{"compound": "monoclinic Ti4MoWAl6", "space_group": "C2/m, #12", "method": "WC", "remark": "doubtful: it includes the strain energy of another functional's geometry", "mixing energy relative to Ti2MoAl3 and Ti2WAl3 in the Cmmm structure [meV/atom]": 0.277}